Calculated properties

Al2InGaO6 [P-3m1, no. 164] | DFT (PBEsol) | crystallographic density Dx 5.415 g/cm^3 | average nearest-neighbor distance 1.915 angstrom | lattice parameter a 3.163 angstrom | lattice parameter c 11.84 angstrom | average Al-site bond length (5 nearest neighbors) 1.859 angstrom
Pb3Cd2S4Se [R3m, no. 160] | DFT (PBE) | crystallographic density Dx 6.999 g/cm^3 | average nearest-neighbor distance 2.877 angstrom | lattice parameter a 4.137 angstrom | lattice parameter c 50.60 angstrom | average Cd-site bond length (6 nearest neighbors) 2.819 angstrom
CuAl2SnO6 [P-3m1] | PBE+D3(BJ) | crystallographic density Dx 4.990 g/cm^3 | average nearest-neighbor distance 1.909 angstrom | lattice parameter a 3.127 angstrom | lattice parameter c 13.06 angstrom | average Cu-site bond length (6 nearest neighbors) 2.090 angstrom
TiWPS [P-6m2, no. 187] | DFT (PBEsol) | crystallographic density Dx 8.004 g/cm^3 | average nearest-neighbor distance 2.442 angstrom | lattice parameter a 3.684 angstrom | lattice parameter c 10.40 angstrom | average P-site bond length (6 nearest neighbors) 2.402 angstrom
NaLaHf2O6 [I-42m, no. 121] | DFT (PBEsol) | crystallographic density Dx 7.716 g/cm^3 | average nearest-neighbor distance 2.164 angstrom | lattice parameter a 5.654 angstrom | lattice parameter c 8.278 angstrom | average Hf-site bond length (6 nearest neighbors) 2.072 angstrom
PdFeCo3Ni3 [P4mm, no. 99] | DFT (PBE) | crystallographic density Dx 9.177 g/cm^3 | average nearest-neighbor distance 2.509 angstrom | lattice parameter a 3.591 angstrom | lattice parameter c 7.230 angstrom | average Pd-site bond length (12 nearest neighbors) 2.573 angstrom
rock-salt lanthanum phosphide, biaxial ε∥ = -3%, (001) plane | DFT (PBEsol) | crystallographic density Dx 5.557 g/cm^3 | average nearest-neighbor distance 2.901 angstrom | shortest La–X distance (X in the first shell) 2.901 angstrom | largest La–ligand distance in the first coordination shell 3.016 angstrom | strain along the (001) plane normal 0.871 %; vs observed: unstrained LaP (Fm-3m): density 5.157 g/cm³ (X-ray)
diamond-cubic germanium [Fd-3m, no. 227] | DFT (PBEsol) | crystallographic density Dx 5.243 g/cm^3 | average nearest-neighbor distance 2.463 angstrom | lattice parameter a 5.688 angstrom | shortest Ge nearest-neighbor distance 2.463 angstrom; vs observed: density 5.35 g/cm³ (diamond, 293 K), a = 5.66 Å (298 K)